At the DFT (r2SCAN) level, orthorhombic Ta3Cu [Cmmm, no. 65] shows a reflectance (450 nm) of 48 %, a reflectance (550 nm) of 54 %, a reflectance (633 nm) of 66 % and a reflectance (650 nm) of 68 %. At the DFT (r2SCAN) level, tetragonal Au2Zn [I4/mmm, no. 139] shows a mean Bader charge (Au) of -0.33 e and a mean Bader charge (Zn) of 0.66 e. According to DFT (r2SCAN), tetragonal TmLuCu2O2Se2 [P4mm, no. 99] has an electron density of states mass of 0.24 m_e, an effective density of conduction states at 300 K of 3e+18 per cm³, a distance to the next conduction band of 0.67 eV, a hole mass of 0.80 m_e, a hole density of states mass of 2.9 m_e and an effective density of valence states at 300 K of 1.2e+20 per cm³. At the DFT (r2SCAN) level, rhombohedral Cs5Rb3F8 [R-3m, no. 166] shows a mean Bader charge (Cs) of 0.89 e, a mean Bader charge (Rb) of 0.89 e and a mean Bader charge (F) of -0.89 e. According to DFT (r2SCAN), orthorhombic Ca2NiAs2 [Cmc21, no. 36] has a volume of 23 Å³/atom. According to r²SCAN+rVV10, monoclinic K2ZrI4Cl2 [C2/m, no. 12] has a mean Bader charge (K) of 0.87 e, a mean Bader charge (Zr) of 2.20 e, a mean Bader charge (I) of -0.63 e and a mean Bader charge (Cl) of -0.71 e. At the DFT (r2SCAN) level, Sc4MgCu2Au [R-3m] shows a width of hyperbolic range of 0.00 eV and a mean interband ε2 from 800 to 2500 nm of 29. According to DFT (r2SCAN), orthorhombic Ba2P2O7 [Amm2, no. 38] has a mean Bader charge (Ba) of 1.71 e, a mean Bader charge (P) of 3.85 e and a mean Bader charge (O) of -1.59 e. At the DFT (r2SCAN) level, monoclinic UZr3N4 [P2/c, no. 13] shows a magnetic moment of 0.0 μB/atom. According to DFT (r2SCAN), tetragonal Pt2AuAl [P4/mmm, no. 123] has a nearest neighbours (Pt–Al) of 2.58 Å and a nearest neighbours (Au–Au) of 2.88 Å. According to hybrid DFT (HSE06), triclinic CaMn2O4 [P-1, no. 2] has a sizes of the largest moments within atomic spheres (Mn) of 3.27 μB. Experimentally, CaMn2O4 (orthorhombic, Pbcm) has an ordered moment of 3.6 μB (for Mn, 4.2 K). According to DFT (r2SCAN), trigonal CaLaCu2Si2 [P-3m1, no. 164] has a width of hyperbolic range of 0.00 eV and a mean interband ε2 from 800 to 2500 nm of 29. According to r²SCAN+U, cubic Hg2Co2SF6 [Fd-3m, no. 227] has a volume of 14 Å³/atom. At the r²SCAN+rVV10 level, rhombohedral SrZrAs2 [R3m, no. 160] shows a permittivity at 633 nm (ε1) of 1.4 and a permittivity at 633 nm (ε2) of 8.1. According to DFT (r2SCAN), orthorhombic MgPd5Au6 [Immm, no. 71] has a computed band gap with spin-orbit coupling of 0.00 eV. According to r²SCAN + SOC, triclinic Ag2Cr2O7 [P-1, no. 2] has a valence spin splitting of 0.00 meV, a valence spin splitting coefficient α of 0.00 eV Å, a conduction spin splitting of 0.00 meV and a conduction spin splitting coefficient α of 0.00 eV Å. According to r²SCAN+U, Ag2VF6 [P42/mnm] has a mean Bader basin volume (Ag) of 20.3 Å³, a mean Bader basin volume (V) of 6.5 Å³ and a mean Bader basin volume (F) of 14.7 Å³. At the DFT (r2SCAN) level, tetragonal Mg2RhAg [P4/mmm, no. 123] shows an absorption of a small sphere in water (400 to 700 nm) of 22 μm²/μm³ and an absorption of a small sphere in water (700 to 1350 nm) of 4.2 μm²/μm³. At the r²SCAN+rVV10 level, triclinic C16H22Fe3N2O20P4 [P-1, no. 2] shows a magnetic moment of 0.1 μB/atom. At the DFT (r2SCAN) level, monoclinic Li2Mg2TeO6 [C2/m, no. 12] shows an energy above hull of 52 meV/atom, a cohesive energy of 4.52 eV/atom, a density of 4.14 g/cm³ and a formation energy with spin-orbit coupling of -2.157 eV/atom. At the DFT (r2SCAN) level, monoclinic Hf2Ti5In5 [C2/m, no. 12] shows an electrons per atom (filled shells, In 5p) of 2.4 and a band centre from the Fermi level (filled shells, In 5p) of -2.80 eV. At the DFT (r2SCAN) level, monoclinic Li2HoSbS4 [P2/m, no. 10] shows a distance to the next valence band of 1.53 eV. At the DFT (r2SCAN) level, tetragonal FeAl5 [I4/mcm, no. 140] shows a log moment slope with log volume of 3.36 and a hydrostatic bulk modulus of 94.9 GPa. According to hybrid DFT (HSE06), monoclinic Ag2P7 [C2/m, no. 12] has a computed least direct gap of 1.61 eV and a computed band gap with spin-orbit coupling of 1.58 eV.